Compound & Symmetry & System & Functional & Remark & Result \\
\hline
(10-10) Cr2GaC MAX phase surface & - & 12.3 Å film & GGA-PBEsol & - & mean distance to the nearest neighbour 2.095 Å; distance between the film's outermost nuclei 11.43 Å; shortest distance between two atoms 1.918 Å \\
(100) SnSiO4 surface & Pmn2_1, no. 31 & 4.4 Å film & GGA-PBEsol & - & mean distance to the nearest neighbour 1.738 Å; distance between the film's outermost nuclei 4.623 Å; shortest distance between two atoms 1.550 Å \\
GeBi2Te4 & R-3m, no. 166 & ultrathin sheet, 2 layers & r2SCAN+rVV10 & - & mean distance to the nearest neighbour 3.026 Å; height between the outermost atoms 25.04 Å; mean spacing of the layers 14.04 Å \\
(11-20) O2-type LiCoO2 surface & - & 5.6 Å film & GGA-PBEsol & - & mean distance to the nearest neighbour 1.846 Å; distance between the film's outermost nuclei 4.100 Å; shortest distance between two atoms 1.814 Å \\
(010) La2OS2 surface & Pnma, no. 62 & 6.1 Å film & GGA-PBEsol & - & mean distance to the nearest neighbour 2.485 Å; distance between the film's outermost nuclei 6.038 Å; shortest distance between two atoms 2.118 Å \\
(110) Zn2GeO4 surface & I-42d, no. 122 & 10.1 Å film & GGA-PBEsol & - & mean distance to the nearest neighbour 1.795 Å; distance between the film's outermost nuclei 9.885 Å; shortest distance between two atoms 1.709 Å \\
InGaN2 & Pmc21 & (010) surface, 5.9 Å film & GGA-PBE & - & mean distance to the nearest neighbour 1.976 Å; distance between the film's outermost nuclei 3.793 Å; shortest distance between two atoms 1.937 Å \\
(001) orthorhombic NiSi surface & Pnma, no. 62 & 8.4 Å film & GGA-PBE & - & mean distance to the nearest neighbour 2.284 Å; distance between the film's outermost nuclei 7.176 Å; shortest distance between two atoms 2.262 Å \\
Ge4H & - & ultrathin sheet, with F for the outermost H & GGA-PBEsol & - & mean distance to the nearest neighbour 2.175 Å; height between the outermost atoms 14.06 Å; distance from a replaced site to the nearest atom of the rest of the film 1.759 Å \\
(10-10) ZrN surface & P6_3/mmc, no. 194 & 5.5 Å film & GGA-PBEsol & - & mean distance to the nearest neighbour 2.189 Å; distance between the film's outermost nuclei 4.049 Å; shortest distance between two atoms 2.170 Å \\
(010) Al4P3As surface & Cm, no. 8 & 7.8 Å film & GGA-PBEsol & - & mean distance to the nearest neighbour 2.352 Å; distance between the film's outermost nuclei 6.538 Å; shortest distance between two atoms 2.327 Å \\
(10-10) hcp Tc surface & P6_3/mmc, no. 194 & 14.1 Å film & GGA-PBEsol & - & mean distance to the nearest neighbour 2.655 Å; distance between the film's outermost nuclei 12.36 Å; shortest distance between two atoms 2.613 Å \\
TiRu2Al & P4/mmm & (110) surface, 8.5 Å film & GGA-PBEsol & - & mean distance to the nearest neighbour 2.560 Å; distance between the film's outermost nuclei 6.408 Å; shortest distance between two atoms 2.531 Å \\
(110) L10 MnGa surface & - & 3.8 Å film & GGA-PBE & - & mean distance to the nearest neighbour 2.652 Å; distance between the film's outermost nuclei 2.153 Å; shortest distance between two atoms 2.652 Å \\
MnAs & Pnma & (001) surface, 8.9 Å film & GGA-PBEsol & - & mean distance to the nearest neighbour 2.364 Å; distance between the film's outermost nuclei 8.204 Å; shortest distance between two atoms 2.303 Å \\
MnFe & P4/mmm & (110) surface, 10.3 Å film & GGA-PBEsol & doubtful & mean distance to the nearest neighbour 2.350 Å; distance between the film's outermost nuclei 8.464 Å; shortest distance between two atoms 2.319 Å \\
CdSe & Fm-3m & (001) surface, 14.3 Å film & GGA-PBE & - & mean distance to the nearest neighbour 2.816 Å; distance between the film's outermost nuclei 11.65 Å; shortest distance between two atoms 2.762 Å \\
(110) TiTaSi4 surface & F222, no. 22 & 8.3 Å film & GGA-PBE & - & mean distance to the nearest neighbour 2.523 Å; distance between the film's outermost nuclei 7.298 Å; shortest distance between two atoms 2.484 Å \\
SiSn & P63/mmc & (11-20) surface, 7.6 Å film & GGA-PBEsol & - & mean distance to the nearest neighbour 2.741 Å; distance between the film's outermost nuclei 6.073 Å; shortest distance between two atoms 2.700 Å \\
TiGe2 & - & (001) slab, about 11 Å thick, with Si for the outermost Ti & GGA-PBEsol & - & mean distance to the nearest neighbour 2.575 Å; height between the outermost atoms 9.274 Å; distance from a replaced site to the nearest atom of the rest of the film 2.479 Å \\
(100) GaAl2P3 surface & I-4m2, no. 119 & 5.8 Å film & GGA-PBE & - & mean distance to the nearest neighbour 2.356 Å; distance between the film's outermost nuclei 4.313 Å; shortest distance between two atoms 2.332 Å \\
Al3Ag & - & (111) slab, about 9 Å thick, with In for the outermost Ag & GGA-PBEsol & - & mean distance to the nearest neighbour 2.835 Å; height between the outermost atoms 9.092 Å; distance from a replaced site to the nearest atom of the rest of the film 3.044 Å \\
BeZnO2 & I-42d & (110) surface, 6.0 Å film & GGA-PBEsol & - & mean distance to the nearest neighbour 1.662 Å; distance between the film's outermost nuclei 4.843 Å; shortest distance between two atoms 1.533 Å \\
(11-20) In4GaP3As2 surface & R3m, no. 160 & 8.3 Å film & GGA-PBEsol & - & mean distance to the nearest neighbour 2.501 Å; distance between the film's outermost nuclei 7.155 Å; shortest distance between two atoms 2.349 Å \\